1. a free-standing (001) film of 4 cation layers cut from tetragonal (P42/nmc) ZrO2, indexed on a 3.6 × 3.6 × 5.2 Å cell, with 2 H2O taken up on each face per 26 Å² cell: r2SCAN+rVV10 (remark: not checked against measurements; the film left that phase as it relaxed, and what it became depends on the search; sensitive to the arrangement of H) absolute vacuum-level difference between the two surfaces 0.00 eV
2. a free-standing (001) film of 6 cation layers cut from tetragonal (P42/nmc) Hf0.5Zr0.5O2, indexed on a 3.6 × 3.6 × 5.2 Å cell, Hf and Zr in alternate planes, with 1 × (O replaced by NH) on each face per 26 Å² cell: PBEsol on r2SCAN+rVV10 geometries (remark: not checked against measurements; sensitive to the arrangement of H) absolute vacuum-level difference between the two surfaces 0.00 eV
3. free-standing (100) slab of polar orthorhombic (Pca21) HfO2 with 6 cation layers, polar along c, each face carrying 1 H2O per 25 Å² surface cell: LDA on r2SCAN+rVV10 geometries (remark: not checked against measurements; sensitive to the arrangement of H) absolute vacuum-level difference between the two surfaces 0.00 eV